Computed values

| Formula | Theory | Shortest distance across [Å] | Interface dipole [eV] |
|---|---|---|---|
| delafossite PtCoO$_2$(0001)/rhombohedral CaUO$_4$(01-12) interface | r²SCAN+rVV10 | 1.99 | 0.76 |
| orthorhombic Ag$_3$Sn(100)/tetragonal InGaAs$_2$(100) [zincblende (110)] interface | r²SCAN+rVV10 | 2.63 | 0.03 |
| Fm-3m Ag(100) on P-31m CaSb2O6(10-12) | r²SCAN+rVV10 | 2.21 | -1.03 |
| Pm-3m VIr3(100) on Fm-3m SrO(100) | r²SCAN+rVV10 | 2.11 | 4.71 |
| I4/mmm HfH2(101) on P-3m1 CaMg2As2(0001) | r²SCAN+rVV10 | 2.16 | 1.17 |
| hexagonal Pm(0001)/tetragonal Cu$_2$ZnGeSe$_4$(101) interface | r²SCAN+rVV10 | 2.80 | -1.53 |
| kagome CoSn(0001)/rhombohedral ZnTiO$_3$(0001) interface | r²SCAN+rVV10 | 2.40 | -0.07 |
| orthorhombic Co$_2$Si(001)/rhombohedral InSe(0001) interface | r²SCAN+rVV10 | 2.26 | -0.48 |